Calculated properties

Within MACE-MPA-0 (machine-learned potential), the (100) face of Cu2BaP2 (P4/nmm) (8.5-Å-thick slab) is found to have an E_surf of 0.60 J m⁻².

The (100) surface of BaMg2As2 (I4/mmm) (17.2 Å film) was studied in HSE06, where its E_surf equals 0.92 J m⁻².

Within r²SCAN, the (010) face of CdMgS2 (Pmc21) (14.1-Å-thick slab) is found to have an E_surf of 0.46 J m⁻².

Within PET-MAD-S 1.6 (machine-learned potential), the (110) face of ZnZr5 (P4/mmm) (4.5-Å-thick slab) is found to have an E_surf of 1.51 J m⁻².

Within HSE03+SOC, the (101) face of In2Ir (I4/mcm) (6.4-Å-thick slab) (remark: doubtful: it includes the strain energy of another functional's geometry) is found to have an E_surf of 0.83 J m⁻².

Within r²SCAN, the (010) surface of BaWN3 (C2/m) (3.9 Å film) is found to have an E_surf of 0.76 J m⁻².

Within PBEsol, the (110) face of W3VTa2 (P4/mmm) (8.9-Å-thick slab) is found to have an E_surf of 3.09 J m⁻².

The (010) face of Tl5F3Br2 (C2/m) (8.6-Å-thick slab) was studied in PET-MAD-S 1.6 (machine-learned potential), where its E_surf equals 0.11 J m⁻².

The (100) surface of LaPtAuSi2 (P4/nmm) (10.8 Å film) was studied in PBEsol, where its E_surf equals 1.45 J m⁻².

The (010) face of V3Ti (Cmcm) (8.6-Å-thick slab) was studied in MEAM (force field), where its E_surf equals 2.58 J m⁻².

Within r²SCAN+SOC, the (101) face of Nb2Ta5 (I4/mmm) (9.7-Å-thick slab) (remark: doubtful: it includes the strain energy of another functional's geometry) is found to have an E_surf of 2.71 J m⁻².

Within PET-OMAD-S (machine-learned potential), the (110) surface of Ta5W4Mo (P4/mmm) (9.1 Å film) is found to have an E_surf of 3.05 J m⁻².

Within mBEEF, the (100) face of PbClI (P4/nmm) (9.5-Å-thick slab) (remark: doubtful: it includes the strain energy of another functional's geometry) is found to have an E_surf of -0.11 J m⁻².

Within r²SCAN, the (101) surface of Y5RhPd4 (P4/mmm) (13.5 Å film) is found to have an E_surf of 1.45 J m⁻².

Within MACE-MPA-0 (machine-learned potential), the (100) face of Al3IrLa (I4mm) (8.6-Å-thick slab) is found to have an E_surf of 1.19 J m⁻².

The (11-20) face of LaNa3Cl6 (R-3) (10.5-Å-thick slab) was studied in HSE06, where its E_surf equals 0.26 J m⁻².

Within PET-OMAD-S (machine-learned potential), the (11-20) face of In4PSb3 (R3m) (9.0-Å-thick slab) is found to have an E_surf of 0.40 J m⁻².

The (110) face of In2MgSr3 (P4/mmm) (5.7-Å-thick slab) was studied in PET-OMat-S (machine-learned potential), where its E_surf equals 0.38 J m⁻².

Within r²SCAN+SOC, the (100) face of AlCu2LaMg (I-4m2) (8.3-Å-thick slab) is found to have an E_surf of 1.14 J m⁻².

The (001) face of In2RhMg (Cmcm) (8.4-Å-thick slab) was studied in HSEsol (remark: doubtful: it includes the strain energy of another functional's geometry), where its E_surf equals 1.14 J m⁻².

The (110) surface of Ti2MnFe (P4/mmm) (8.3 Å film) was studied in PBEsol, where its E_surf equals 2.82 J m⁻².

The (010) face of Co3Mn2Si (Cmmm) (6.0-Å-thick slab) was studied in r²SCAN (remark: doubtful), where its E_surf equals 2.05 J m⁻².

Within r²SCAN, the (100) surface of β-WB (Cmcm) (7.9 Å film) is found to have an E_surf of 3.85 J m⁻².

Within PBEsol, the (100) face of CuFrO (Cmcm) (9.1-Å-thick slab) is found to have an E_surf of 0.22 J m⁻².

The (001) face of CsO3 (cesium ozonide) (P21/c) (7.7-Å-thick slab) was studied in r²SCAN (remark: doubtful: it includes the strain energy of another functional's geometry), where its E_surf equals 0.12 J m⁻².

Within vdW-DF2, the (11-20) surface of Y2NiZnO6 (R-3) (5.4 Å film) (remark: doubtful: it includes the strain energy of another functional's geometry) is found to have an E_surf of 0.93 J m⁻².

Within HSE06, the (110) face of Sn4Co (Ccce) (8.2-Å-thick slab) (remark: doubtful: it includes the strain energy of another functional's geometry) is found to have an E_surf of 0.69 J m⁻².

The (010) face of Sc6GeTe5 (C2/m) (12.2-Å-thick slab) was studied in r²SCAN, where its E_surf equals 0.64 J m⁻².

The (100) surface of La2Au2Ga (P4/mbm) (15.7 Å film) was studied in HSE06 (remark: doubtful: it includes the strain energy of another functional's geometry), where its E_surf equals 0.99 J m⁻².

The (110) face of AuCsC2 (P4/mmm) (13.4-Å-thick slab) was studied in PET-MAD-S 1.6 (machine-learned potential), where its E_surf equals 0.16 J m⁻².

The (10-10) surface of Ni6Zn2Ge (P-62m) (5.9 Å film) was studied in r²SCAN, where its E_surf equals 1.94 J m⁻².

The (11-20) surface of Na4HgP2 (R-3m) (7.5 Å film) was studied in revTPSS (remark: doubtful: it includes the strain energy of another functional's geometry), where its E_surf equals 0.41 J m⁻².